## (10-10)-oriented hcp palladium surface (space group P6<sub>3</sub>/mmc), 18.8 Å thin film
DFT (PBEsol) results
vacuum work function: 5.31 eV
measured: Pd (Fm-3m): work function = 5.12 eV (given as chemical potential of solid metal)

## rhombohedral ordered Sn<sub>0.25</sub>Si<sub>0.25</sub>Ge<sub>0.5</sub> (space group R3m), Ga<sub>Sn</sub>, substitution level 1/7
rev-vdW-DF2 results
average DOS within approximately ±0.4 eV of the Fermi level: 0.128 states/eV per atom

## CdI2-type platinum diselenide
PBE+D3(BJ) results
formation energy per atom: -0.37 eV/atom

## orthorhombic ZrPtGe<sub>2</sub> (space group Pmn2<sub>1</sub>)
DFT (r2SCAN) results
average DOS within approximately ±0.2 eV of the Fermi level: 0.380 states/eV per atom